With r²SCAN, we obtain for the Mo/Mo2O5/Mo via interface, bcc (110) on both sides, with ≈4 Å of melt-quenched Mo2O5 (lowest-energy of 3 small samples, layers listed bottom to top, close-packed rows parallel) (remark: a learned potential made the glass; the film has reacted with the leads) a mean Bader charge of the interlayer's O atoms of -1.17 e and a mean Bader charge of the interlayer's Mo atoms of 1.27 e.

With r²SCAN, we obtain for the bcc Mo(110) / 28.3 O atoms per nm² / bcc W(110) junction (bottom-up, ≤ 0.3% lattice strain, aligned close-packed directions) (remark: an idealized interface) a mean Bader charge of the interlayer's O atoms of -1.12 e, a shortest O-Mo distance of 1.98 Å and a shortest O-W distance of 1.99 Å.

Calculations on the C49 ZrSi2(001) / 2.4 O atoms per nm² / C49 ZrSi2(001) junction (listed from the bottom up, close-packed rows parallel) with r²SCAN (remark: an idealized interface) yield a mean Bader charge of the interlayer's O atoms of -1.64 e, a shortest O-Si distance of 1.63 Å and a shortest O-Zr distance of 2.10 Å.

Calculations on Os2Al3-structured Ru2Al3(110) on both sides of 3.2 O atoms per square nanometre (stack given from the bottom upwards, close-packed rows aligned) with r²SCAN (remark: an idealized interface) yield a mean Bader charge of the interlayer's O atoms of -1.73 e, a shortest O-Al distance of 1.74 Å and a shortest O-Ru distance of 2.03 Å.

Calculations on the CsCl-type IrAl(110) / 7.9 O atoms per nm² / CsCl-type IrAl(110) junction (listed from the bottom up, close-packed rows parallel) with r²SCAN (remark: an idealized interface; a lower structure may exist) yield a mean Bader charge of the interlayer's O atoms of -1.69 e, a shortest O-Al distance of 1.76 Å and a shortest O-Ir distance of 2.16 Å.

With r²SCAN, we obtain for the C40-TaSi2(0001)/O (3.4 nm⁻²)/C40-TaSi2(0001) structure (stack given from the bottom upwards, close-packed rows aligned) (remark: an idealized interface) a mean Bader charge of the interlayer's O atoms of -1.67 e, a shortest O-Si distance of 1.72 Å and a shortest O-Ta distance of 2.08 Å.

Calculations on MnP-structured PtSi(010) on both sides of 3 O atoms per square nanometre (stack given from the bottom upwards, close-packed rows aligned) with r²SCAN (remark: an idealized interface; a lower structure may exist) yield a mean Bader charge of the interlayer's O atoms of -1.73 e, a shortest O-Si distance of 1.63 Å and a shortest O-Pt distance of 3.06 Å.

With r²SCAN, we obtain for the hcp Ru(0001) / 3.5 O atoms per nm² / fcc Rh(111) junction (bottom-up, ≤ 0.3% lattice strain, aligned close-packed directions) (remark: an idealized interface; a lower structure may exist) a mean Bader charge of the interlayer's O atoms of -0.82 e, a shortest O-Ru distance of 1.94 Å and a shortest O-Rh distance of 1.93 Å.

Calculations on the B20-CoSi(001)/O (28.6 nm⁻²)/B20-CoSi(001) structure (stack given from the bottom upwards, close-packed rows aligned) with r²SCAN (remark: an idealized interface; a lower structure may exist) yield a mean Bader charge of the interlayer's O atoms of -1.68 e, a shortest O-Si distance of 1.59 Å and a shortest O-Co distance of 2.02 Å.

With r²SCAN, we obtain for the hcp Ru(0001) / hcp Ru(0001) interface with 15.8 O atoms per nm² inserted (stack given from the bottom upwards, close-packed rows aligned) (remark: an idealized interface) a mean Bader charge of the interlayer's O atoms of -0.95 e and a shortest O-Ru distance of 2.01 Å.